{"formula": "gas-phase reaction Ru(cymene) + Si(NH2)4 → RuH(NHSi(NH2)3)(cymene)", "case": "second reactant: a molecular model of an amino group; surface modeled: silicon nitride; cymene: p-cymene", "xc": "ωB97X-D3(BJ)", "d(H–N) of the reacting bond in the second reactant [Å]": 1.01, "H–N Mayer bond order in the second reactant (reacting bond)": 0.95}
{"formula": "HCN adsorbed on Ir(211)", "xc": "RPBE//rev-vdW-DF2", "remark": "the same calculation in rev-vdW-DF2 missed its lab check on binding energies", "harmonic-oscillator adsorption free energy at 10 Pa, 200 °C [eV]": -0.23, "harmonic-oscillator adsorption free energy at 10 Pa, 300 °C [eV]": 0.02, "harmonic-oscillator adsorption free energy at 10 Pa, 400 °C [eV]": 0.26}
{"formula": "an isolated pair of neutral Ge and Sb atoms", "case": "lowest electronic state found, the interaction energy over the bare nuclei's repulsion", "xc": "scalar-relativistic r²SCAN", "remark": "not checked against measurements", "screening function of the repulsive pair potential at 0.7 Å": 0.0234, "screening function of the repulsive pair potential at 0.8 Å": 0.0163, "screening function of the repulsive pair potential at 0.9 Å": 0.0112, "screening function of the repulsive pair potential at 1 Å": 0.00763, "screening function of the repulsive pair potential at 1.1 Å": 0.00526, "screening function of the repulsive pair potential at 1.2 Å": 0.00366}
{"formula": "low-density a-InGaZnO₄ (ρ = 4.75 g/cm³)", "case": "Zn atom (bonded to 4 O; 1.94 Å from the defect) at an O vacancy (charge +2; the missing O was bonded to 1 In, 1 Ga and 1 Zn; nearest metals Zn at 1.9 Å, In at 2.2 Å, Ga at 2.5 Å, Ga at 3.2 Å and Ga at 3.3 Å)", "xc": "DFT (r2SCAN)", "remark": "not checked against measurements; a learned potential made the glass; without the cell's charged background, about 0.2 eV higher per unit of positive charge; with the core hole its sign may differ", "Zn 1s binding energy shift in the initial-state approximation, relative to the Zn mean in the pristine film [eV]": 0.22, "Zn 1s BE shift (initial state only, same atom, defective minus pristine) [eV]": 0.78}
{"formula": "zinc blende Si₀.₅Ge₀.₅", "case": "(V_Ge + V_Si) complex, an ordered alloy, charge +1, spin 1/2, about Cs symmetry, nucleus: Ge with 4 Si at 2.38 to 2.44 Å, 5.97 Å from the atom with the most spin, mean of 2 alike", "xc": "PBEsol on HSE06 geometries", "net unpaired spin inside the atomic Voronoi polyhedron [electrons]": 0.021}
{"formula": "thiophene adsorbed on bare θ-TaN(0001), ending in Ta", "case": "molecularly adsorbed at 1.12 per nm²", "xc": "r²SCAN+rVV10", "remark": "the surface is metastable, as it has a lower form; at best metastable, as a reacted form is lower in r2SCAN+rVV10", "total Bader charge summed over the adsorbate atoms, net of nuclear charge [e]": -1.80, "Φ(with adsorbate) − Φ(without adsorbate) [eV]": -1.21}
{"formula": "hydrogenated amorphous silicon carbide (SiC:H) with 42% H (modelled as Si40C44H60)", "case": "one CO2 molecule, at one cell's bottleneck, centred 1.55 Å from the nearest atom of the undisturbed glass, closest contact O to H 1.92 Å, at the transition state", "xc": "r²SCAN+rVV10", "remark": "the glass is a bond-switching model; for the intact gas, which may also react with the glass", "7th highest guest harmonic frequency in the frozen-host approximation [cm^-1]": 170, "8th highest guest harmonic frequency in the frozen-host approximation [cm^-1]": 90}
{"formula": "aqueous [Ge(H2SiO4)(OH)4]²⁻", "case": "trigonal bipyramidal, singlet, ligand bound by 1 O, protonated at O ×2; ligand, in any protonation state: silicate", "xc": "ωB97M-V/SMD//B3LYP-D4 with no outer waters", "HOMO energy [eV]": -9.372, "energy of the lowest unoccupied molecular orbital (which may be diffuse) [eV]": 0.717, "ΔG_solv (implicit solvent) [kJ/mol]": -859.5, "electric dipole moment with respect to the center of mass [D]": 4.96}
{"formula": "Cl at the bcc Mo Σ13 (431)[1̄11] symmetric tilt boundary", "case": "areal solute density 1/1.01 nm⁻²", "xc": "DFT (r2SCAN)", "remark": "only its sign was checked against measurements", "free-surface minus interface segregation energy per solute atom (Rice-Wang, negative = embrittling), with the most stable site on either fracture surface [eV]": -4.94, "W_sep(segregated) − W_sep(clean), solute at the lowest-energy site on either fracture surface [J/m2]": -0.78}
{"formula": "gas-phase ion-pair formation e⁻ + tBuNH2 → (CH3)2CNH2⁺ + CH3⁻ + e⁻", "case": "parent molecule: tert-butylamine", "xc": "ωB97M-V//ωB97X-D3(BJ)", "remark": "not checked against measurements", "thermodynamic threshold (T = 0 K) [eV]": 8.59}
{"formula": "zinc blende Al0.83Sc0.17N with O on 6.25% of the anion sites and compensating vacancies on 2.08% of the cation sites", "case": "stress-free, one quasi-random Al39Sc8N45O3 cell", "xc": "HSE06 on r²SCAN+rVV10 geometries", "remark": "not checked against measurements", "E − Ewz [meV per formula unit]": 77.4}
{"formula": "isolated neutral Ar–Ag diatomic system", "case": "lowest-energy electronic solution found, classical scattering integral over the repulsive part of the pair potential, energy as ECM", "xc": "scalar-relativistic MP2", "remark": "not checked against measurements", "momentum-transport cross section for collisions at 100 eV [Å²]": 4.02, "momentum-transport cross section for collisions at 300 eV [Å²]": 2.45, "momentum-transport cross section for collisions at 1000 eV [Å²]": 1.32, "momentum-transport cross section for collisions at 3000 eV [Å²]": 0.648}
{"formula": "an N vacancy near the interface of Si3N4 on the polar faces of GaN", "case": "6.0 Å into the GaN from interface 2, the N face, (000-1), of GaN against Si3N4, at a site bonded to 4 Ga", "xc": "hybrid DFT (HSE06)", "remark": "one site in one model; a metastable level; this method missed its lab check", "ET,vert(+2→+1) − EV(GaN) [eV]": 1.26, "Franck-Condon shift in the final state of the +2 → +1 charge transition [eV]": 0.91, "total mass-weighted displacement, +2/+1 [amu^½ Å]": 3.6}
{"formula": "wurtzite Al₀.₆₇Sc₀.₃₃N co-doped with Mg (2.08% of cation sites) and Ti (2.08% of cation sites)", "case": "zero stress, single Al₃₀Sc₁₆TiMgN₄₈ SQS, homogeneous polarization switching via the nonpolar h-BN-like phase", "xc": "DFT-LDA", "remark": "not checked against measurements", "energy barrier to polarisation reversal, ΔEb [meV per formula unit]": 35.0, "E_reversed − E_initial (dopants fixed in place) [meV per formula unit]": 6.2, "Ps = ΔP/2 along the c axis [μC/cm²]": 105.3}
{"formula": "dangling bond on twofold Si-coordinated N with H added near the Si₃N₄/Si(001) interface", "case": "4.2 Å deep in a-Si₃N₄, measured from interface 2", "xc": "DFT (r2SCAN)", "remark": "one site in one model; shallow levels aren't counted; a lower structure may be missing", "equilibrium charge state for any Fermi level position in the Si gap [e]": 0.00}
{"formula": "disordered RuO2 layer on Ru(0001), with 3.8 OH per nm² (a model of ruthenium's native oxide)", "case": "reaction Ru(EtCp)2 → C14H17Ru* + H* (by C-H scission, on the surface's metal atoms; Ru(EtCp)2 = bis(ethylcyclopentadienyl)ruthenium) at a full inhibitor layer of (dimethylamino)trimethylsilane (bound by SiMe3(NMe2) + H* → SiC3H9* + C2H7N; 2.5 per nm²), less one molecule per cell,, 1.57 nm² cell", "xc": "optB88-vdW//r²SCAN+rVV10", "remark": "not checked against measurements; from a constrained structure, not a true saddle; its electronic state is in doubt; one patch of a glass that a learned potential made", "TS energy relative to separated reactants [eV]": -0.16, "activation barrier from the adsorbed state [eV]": 0.93, "inhibitor-induced shift in transition-state energy (inhibited minus uninhibited surface, each at its best site) [eV]": -0.15}
{"formula": "W(CO)₆ adsorbed on OH-terminated amorphous Al₂O₃ (7.2 OH nm⁻²)", "case": "molecularly adsorbed at 0.90 per nm²", "xc": "r²SCAN+rVV10", "remark": "not checked against measurements; one small patch, and a learned potential made the glass; the surface is metastable, as it has a lower form; a bond of the surface opens", "adsorption energy, defined as E(adsorbate/surface) − E(surface) − E(free adsorbate) [eV]": -0.82}
{"formula": "reaction Co(iPr-amd)2* → Co(CH3CH(CH3)NC(CH2)NCH(CH3)CH3)(iPr-amd)* + H* on Si-terminated CoSi2(111)", "case": "iPr-amd: N,N'-diisopropylacetamidinate", "xc": "optB88-vdW//rev-vdW-DF2", "remark": "the same calculation in rev-vdW-DF2 missed its lab check", "forward activation barrier from the adsorbed reactant [eV]": 0.90, "energy of the activated complex relative to the reactant in the gas phase [eV]": -1.95}
{"formula": "Al₃Sc(111) slab with one Ni atom substituted at the Al site 2.5 Å below its Al/Sc-terminated surface", "xc": "rev-vdW-DF2", "remark": "this method missed its lab check on pure metals", "substitution energy E_sub (Ni from FM bulk Ni, Al to bulk Al) [eV]": 0.23, "segregation energy E_seg with respect to the same type of site at a depth of 4.9 Å (negative if this site is favoured) [eV]": 0.20}
{"formula": "adsorbed layer of PF₃ on Si-terminated MnP-type RhSi(011), indexed with b < a < c", "case": "slab area 1.58 × 10⁻¹⁴ cm² per cell", "xc": "optB88-vdW//rev-vdW-DF2", "remark": "not checked against measurements", "mean adsorption energy (per adsorbate, negative for favorable adsorption) at a surface density of 4.4 nm⁻² [eV]": -1.08, "mean adsorption energy (per adsorbate, negative for favorable adsorption) at a surface density of 5.1 nm⁻² [eV]": -1.04}
{"formula": "ZnF2 adsorbed on Ru(0001)", "xc": "optB88-vdW//rev-vdW-DF2", "remark": "the same calculation in rev-vdW-DF2 missed its lab check", "energy of adsorption (negative = exothermic) [eV]": -1.88, "formation energy referenced to solid Zn and gas-phase HF and H₂ [eV]": -1.57}
{"formula": "interstitial H near the interfaces of HfO₂ over SiO₂ on Si(110)", "case": "2.3 Å into the amorphous HfO2 from interface 3, the second interface of SiO2 with HfO2, bonded to 1 O at charge +1, bonded to 3 Hf at charge -1", "xc": "TASK", "remark": "one site in one model; its depth differs with its charge; the same calculation in HSE06 missed its lab check", "E(+1/-1) − EV, with EV of Si [eV]": 1.00}
{"formula": "adsorbed layer of I atoms on Si-terminated tetragonal WSi₂(112)", "case": "slab area 1.24 × 10⁻¹⁴ cm² per cell", "xc": "r²SCAN+rVV10//rev-vdW-DF2", "remark": "not checked against measurements", "E_f per adsorbate at 0.8 nm⁻² (average, referenced to I2(g)) [eV]": -1.80, "E_f per adsorbate at 1.6 nm⁻² (average, referenced to I2(g)) [eV]": -1.78, "E_f per adsorbate at 3.2 nm⁻² (average, referenced to I2(g)) [eV]": -1.72, "E_f per adsorbate at 4.8 nm⁻² (average, referenced to I2(g)) [eV]": -1.66}
{"formula": "surface reaction Si₃H₈_ads → SiH₃SiH₂_ads + SiH₃_ads on tetragonal MoSi₂(112), Si termination", "xc": "harmonic transition-state theory on r²SCAN+rVV10//rev-vdW-DF2", "remark": "the same calculation in rev-vdW-DF2 missed its lab check on barriers", "log10 of the forward rate constant in s⁻¹ at 200 °C": 6.9, "log10 of the forward rate constant in s⁻¹ at 300 °C": 7.8, "log10 of the forward rate constant in s⁻¹ at 400 °C": 8.4, "300 °C reverse rate constant per site at unit coverages, log10(k/s⁻¹)": -5.0, "log10 of the reactive sticking probability at 300 °C": -4.4}
{"formula": "suspended 4-cation-layer-thick TiO₂ membrane cut parallel to the (112) plane of anatase (I41/amd)", "case": "bare surfaces", "xc": "r²SCAN+rVV10", "remark": "not checked against measurements", "effective coordination number in cation layer 1 from the surface, averaged over both faces": 4.2, "effective coordination number in cation layer 2 from the surface, averaged over both faces": 5.9}
{"formula": "OH-terminated amorphous HfO₂ (6.7 OH nm⁻²)", "case": "inhibitor layer of ethanol (bound by EtOH + OH* → C2H5O* + H2O), 1.19 nm² of surface per supercell", "xc": "r²SCAN+rVV10", "remark": "this method missed its lab check on layers' densities and losses; one patch of a glass that a learned potential made", "reaction energy per newly adsorbed molecule as the surface density rises from 0 to 0.8 molecules/nm² [eV]": -0.17, "reaction energy per newly adsorbed molecule as the surface density rises from 0.8 to 1.7 molecules/nm² [eV]": -0.21, "reaction energy per newly adsorbed molecule as the surface density rises from 1.7 to 2.5 molecules/nm² [eV]": -0.16, "reaction energy per newly adsorbed molecule as the surface density rises from 2.5 to 3.3 molecules/nm² [eV]": -0.12, "reaction energy per newly adsorbed molecule as the surface density rises from 3.3 to 4.2 molecules/nm² [eV]": -0.09, "reaction energy per newly adsorbed molecule as the surface density rises from 4.2 to 5 molecules/nm² [eV]": -0.12}
{"formula": "amorphous 2:1:2 indium-gallium-zinc oxide", "case": "In atom (bonded to 5 O and 1 H; to 6 O without the defect; 2.16 Å from the defect) at an O vacancy holding two H (charge 0; as two H on metals; the missing O was bonded to 2 In, 1 Ga and 1 Zn; nearest metals Zn at 1.9 Å, In at 2.2 Å, Ga at 2.3 Å, In at 2.6 Å and Zn at 3.1 Å)", "xc": "HSE06 on r²SCAN geometries", "remark": "such values missed their lab check, which had only other elements; a learned potential made the glass; includes a lasting rearrangement of the glass", "¹¹⁵In quadrupole coupling C_Q (eQV_zz/h) [MHz]": -235}
{"formula": "Y4PdGa12", "sg": "Im-3m", "case": "r2SCAN structure", "xc": "HSE06 + Boltzmann transport with a constant mean free path", "remark": "not checked against measurements", "Δρ⊥/ρ0 (orbital, averaged over three axes, Bλ = 100 T·nm) [%]": 9.0, "Δρ⊥/ρ0 (orbital, averaged over three axes, Bλ = 1000 T·nm) [%]": 230, "orbital Δρ/ρ (B ∥ I, three-axis average, Bℓ = 100 T nm) [%]": 5.6, "orbital Δρ/ρ (B ∥ I, three-axis average, Bℓ = 1000 T nm) [%]": 42}
{"formula": "B-doped monoclinic ZrO₂ (P21/c) with B on 12.5% of cation sites and charge-compensating vacancies on 3.12% of O sites", "case": "unstressed, disorder represented by a single Zr₂₈B₄O₆₂ quasirandom cell", "xc": "DFT (r2SCAN)", "remark": "not checked against measurements", "mean optical dielectric constant": 4.52}
{"formula": "gaseous RuI3", "case": "name: ruthenium triiodide", "xc": "ωB97X-D3(BJ)", "shortest Ru–I bond length (central atom to ligand) [Å]": 2.457, "maximum centre-to-ligand Ru–I distance [Å]": 2.497, "smallest iodine–ruthenium–iodine angle [deg]": 105, "largest angle subtended at Ru by two I atoms [deg]": 150}
{"formula": "gas-phase EI fragmentation pathway BCl₂(NH₂) + e⁻ → BCl(NH₂) + Cl⁺ + 2e⁻", "xc": "CCSD(T)//ωB97X-D3(BJ)", "remark": "not checked against measurements", "thermodynamic threshold (T = 0 K) [eV]": 18.05}
{"formula": "butanal adsorbed on bare α-MoO3(010)", "case": "molecularly adsorbed at 0.77 per nm²", "xc": "RPBE-D3//r²SCAN+rVV10", "adsorption energy, defined as E(adsorbate/surface) − E(surface) − E(free adsorbate) [eV]": -0.34}